With DFT (r2SCAN), we obtain for VNiGa (P6₃/mmc) an electronic density of states near the Fermi level (within about 0.4 eV) of 0.996 states/eV per atom. With LAK, we obtain for Ta₃S₄ (P6₃/m) an electronic density of states near the Fermi level (within about 0.4 eV) of 0.361 states/eV per atom. Calculations on CrMo₂Co₅ (Cmmm) with DFT (r2SCAN) (remark: doubtful) yield an electronic density of states near the Fermi level (within about 0.4 eV) of 0.763 states/eV per atom, a spin polarisation near the Fermi level of -0.95 %, a Hill-averaged shear modulus GH of 109.0 GPa, an isotropic Young's modulus in the Voigt–Reuss–Hill (VRH) scheme of 268.6 GPa, a highest spin moment of any atom of 1.700 μB and a Voigt-Reuss-Hill Poisson ratio ν_VRH of 0.232. Calculations on N replacing C (site 3 of 4) in disilicon carbide (Cm) (N doping level: 8.33%) with DFT (LDA) yield an electronic density of states near the Fermi level (within about 0.4 eV) of 0.143 states/eV per atom. With r2SCAN+SOC, we obtain for Ta₁₅MoSi₈ (Imm2) an electronic density of states near the Fermi level (within about 0.4 eV) of 0.520 states/eV per atom. Calculations on Au replacing Ir (next to 3 In and 6 Y) in Y₃Ir₂In₄ (P6̄) (Au doping level: 16.7%) with MS-B86bl yield an electronic density of states near the Fermi level (within about 0.4 eV) of 0.548 states/eV per atom. Calculations on Zn replacing Ag in Ba₃Pd₇Ag₂ (C2/m) (substitution level 1/6) with DFT (PBEsol) yield an electronic density of states near the Fermi level (within about 0.4 eV) of 0.324 states/eV per atom. Calculations on a neutral vacancy on the C sublattice (site 4 of 4) in HfTi₅C₃ (C2/m) (36-atom supercell) with r2SCAN+SOC yield an electronic density of states near the Fermi level (within about 0.4 eV) of 0.666 states/eV per atom.